DFT results

beta-MoSi2 (P6222, hexagonal), O substituting for Si (O_{Si})
functional: DFT-r2SCAN
remark: this charge state isn't settled
shortest O–Si bond length, q = -2: 1.67 Å
off-center displacement of O (charge state -2): 1.08 Å

free-standing MoSi2N4 monolayer with an O adatom
functional: DFT-HSE06
remark: such sites, shapes and spins missed their lab check
nearest-neighbor O–Si distance in charge state -2: 1.53 Å
height of the O atom above the outermost atomic plane (q = -2): 2.32 Å
net Bader charge of O in the -2 charge state: -1.61 e